W2N in P42/mnm, No. 136 (at the lattice parameters of Ti2N) was studied in GGA-PBEsol, where its average nearest-neighbor distance ⟨dNN⟩ equals 1.979 angstrom and its avg. NN distance at the W site (3 neighbors) equals 2.069 angstrom.